{"formula": "KRbMnF5", "sg": "Pmmm", "xc": "PBEsol", "remark": "doubtful: the cell and its end members may not have kept one structure", "energy of mixing from Rb2MnF5 and K2MnF5 in the P4/mmm structure [meV/atom]": 0.315}